Calculated properties

- Au3BrCl2Te6 (space group P1): revPBE0+SOC (remark: doubtful: it includes the strain energy of another functional's geometry) energy of mixing from AuTe2Cl and AuTe2Br in the Cm structure 0.916 meV/atom